* La$_2$SiCl$_2$ [R$\bar{3}$m, #166]: r2SCAN+rVV10 m$_e$* in the ab plane 0.30 m0, electron effective mass along the c axis 2.2 m0
* SrGa$_2$Te$_4$ [Cccm, #66]: r2SCAN+rVV10 shifted to the HSE06 gap refractive index n$_a$ at 589 nm 3.59, index of refraction for b-polarized light (589 nm) 3.18, real part of the refractive index for E ∥ c at 589 nm 3.20
* SrNiIO6 [C2, #5]: r2SCAN mean-field transition temperature T$_{MF}$ 9.8 K, Weiss temperature θ$_W$ 9.8 K, bandwidth of the spin-wave dispersion 9.6 meV, D$_{sw}$ 6.5 meV Å², micromagnetic exchange constant 0.02 pJ/m
* LaAu$_3$ [Fm$\bar{3}$m, #225]: HSE06 calculated E$_g$ 0.00 eV
* Na$_2$CuAuTe$_2$ [P$\bar{6}$m2, #187]: r2SCAN+rVV10 abs(C$_Q$) for Cu 31.3 MHz, frequency of the uppermost Cu NQR line 15.6 MHz
* K$_3$ScIn$_2$O$_6$ [C2/m, #12]: r2SCAN ΔH$_f$ -2.20 eV atom⁻¹
* melilite-type Ba$_2$ZnGe$_2$O$_7$: r2SCAN energy offset between the first and second valence bands 0.08 eV
* SrCaZn2Si2 [P-3m1]: r2SCAN intraband plasma frequency 1.60 eV, RMS Fermi velocity 3.50 ×10⁵ m/s, resistivity–mean free path product (ρλ) 84.7 ×10⁻¹⁶ Ω m², lowest plasma frequency ω$_p$ 0.96 eV, maximum plasma frequency 1.83 eV, resistivity scaling figure of merit ρλ for the best axis 69.7 ×10⁻¹⁶ Ω m²
* Zr$_5$Ge$_3$Si [P6$_3$/mcm, #193]: r2SCAN average interband dielectric loss factor ε″ over the 800–2500 nm band 26
* anti-K2NiF4-type K$_4$OBr$_2$: r2SCAN+rVV10 mean atoms-in-molecules (AIM) basin volume for K 22.1 Å3, mean atoms-in-molecules (AIM) basin volume for O 19.6 Å3, mean atoms-in-molecules (AIM) basin volume for Br 49.5 Å3
* Zr$_3$(AsO$_4$)$_4$(O$_2$)$_2$ [P$\bar{1}$, #2]: r2SCAN calculated E$_g$ 1.64 eV
* Na$_5$AuO$_4$ [C2/m, #12]: r2SCAN shifted to the HSE06 gap photon energy hν at the 1 per micron onset of direct absorption 3.82 eV, calculated absorption onset energy minus bandgap 0.47 eV, photon energy hν at the 10 per micron onset of direct absorption 4.26 eV, optical absorption coefficient for vertical transitions at a wavelength of 589 nm 0.00 per μm, ideal solar cell efficiency for a 0.5 μm thick absorber with direct absorption only 0.3 %
* BaGePoO6 [P-6c2]: r2SCAN distance to the convex hull 42 meV per atom, energy of cohesion 4.51 eV atom⁻¹, crystal density 6.13 g/cm³, SOC-corrected formation energy -1.636 eV atom⁻¹
* MgNi4Al3 [P4/mmm]: r2SCAN mean atoms-in-molecules (AIM) basin volume for Mg 5.5 Å3, mean atoms-in-molecules (AIM) basin volume for Ni 18.9 Å3, mean atoms-in-molecules (AIM) basin volume for Al 5.8 Å3
* Y3FeO6 [Cmc21]: r2SCAN+U compression modulus 148 GPa
* MnPt6Al [P4/mmm]: r2SCAN CIELAB lightness L* 81, CIELAB a* (+ red, − green) 3, b* value -4, CIELAB chroma C* 5
* YPt$_7$Si$_2$ [I4/mmm, #139]: r2SCAN closest Pt–Si contact distance 2.44 angstrom, closest Y–Pt contact distance 2.84 angstrom
* MnInZrF$_7$ [Cmcm, #63]: r2SCAN+U B/G 2.89, longitudinal sound velocity v$_L$ 4.82 km s⁻¹, transverse sound velocity 2.35 km s⁻¹, v$_m$ 2.64 km s⁻¹, Debye temperature (Θ$_D$) 317 K, κ$_{min}$ 0.86 W/(m K)
* YAgTeS [R-3m]: HSE06 calculated E$_g$ 2.25 eV
* C$_{14}$H$_{16}$O$_3$ [P2$_1$/m, #11]: r2SCAN+rVV10 distance to the convex hull 194 meV per atom, energy of cohesion 4.86 eV atom⁻¹, crystal density 1.36 g/cm³
* BeCl2·4H2O [P21/c]: r2SCAN+rVV10 mean atoms-in-molecules (AIM) basin volume for Be 1.4 Å3, mean atoms-in-molecules (AIM) basin volume for O 18.0 Å3, mean atoms-in-molecules (AIM) basin volume for H 1.9 Å3, mean atoms-in-molecules (AIM) basin volume for Cl 34.9 Å3
* YSc$_3$P$_4$ [Cmmm, #65]: r2SCAN (remark: metallic, and in good metals electrons carry most of the heat) B/G 1.46, longitudinal sound velocity v$_L$ 7.20 km s⁻¹, transverse sound velocity 4.31 km s⁻¹, v$_m$ 4.77 km s⁻¹, Debye temperature (Θ$_D$) 524 K, κ$_{min}$ 1.2 W/(m K)
* LiGaHfCl$_6$ [P$\bar{3}$1c, #163]: r2SCAN+rVV10 shifted to the HSE06 gap ordinary refractive index at 589 nm 1.98, real part of the refractive index for E ∥ c at 589 nm 2.01
* CaCoZnP [P4/nmm, #129]: r2SCAN abs(C$_Q$) for Co 9.02 MHz, frequency of the uppermost Co NQR line 1.93 MHz, principal EFG component V$_{zz}$ at the Zn site 2.50 ×10²¹ V/m², zinc electric field gradient (EFG) asymmetry parameter 0.00, abs(C$_Q$) for Zn 7.38 MHz, frequency of the uppermost Zn NQR line 2.22 MHz
* BaLa$_2$Rh$_9$ [R$\bar{3}$m, #166]: r2SCAN intraband plasma frequency 3.43 eV, RMS Fermi velocity 2.90 ×10⁵ m/s, resistivity–mean free path product (ρλ) 13.4 ×10⁻¹⁶ Ω m², lowest plasma frequency ω$_p$ 2.90 eV, maximum plasma frequency 3.66 eV, resistivity scaling figure of merit ρλ for the best axis 12.5 ×10⁻¹⁶ Ω m²
* Ni$_2$Pt [P$\bar{1}$, #2]: r2SCAN Ni 3d PDOS at E$_F$ (states/eV/Ni atom) 1.33, Pt 5d PDOS at E$_F$ (states/eV/Pt atom) 0.59
* BaCu$_2$Zn$_3$ [P6/mmm, #191]: r2SCAN imaginary part of the interband dielectric function at 0.5 eV 73, imaginary part of the interband dielectric function at 0.75 eV 42, imaginary part of the interband dielectric function at 1 eV 35, imaginary part of the interband dielectric function at 1.25 eV 28, imaginary part of the interband dielectric function at 1.5 eV 15, imaginary part of the interband dielectric function at 2 eV 14
* Ir$_3$Ge [I4/mcm, #140]: r2SCAN G-modulus 119 GPa, modulus of elasticity 315 GPa, Poisson's coefficient ν 0.33, crystal density 18.9 g/cm³, modulus of hydrostatic compression 303 GPa, elastic anisotropy index Aᵁ 0.06
* KBa$_3$IrO$_6$ [R$\bar{3}$c, #167]: r2SCAN calculated E$_g$ 0.38 eV
* LaMg$_6$In$_2$ [P4/mmm, #123]: r2SCAN reflectance at 450 nm 76 %, reflectance at 550 nm 70 %, reflectance at 633 nm 72 %, reflectance at 650 nm 72 %
* Ce6Pa4O19 [Cm]: r2SCAN bulk resistivity times mean free path along the axis where the product is largest 788 ×10⁻¹⁶ Ω m², transport spin polarization P$_t$ 95 %
* Na$_3$LiI$_4$ [Cmmm, #65]: r2SCAN+rVV10 mean atomic volume 31.2 Å³ per atom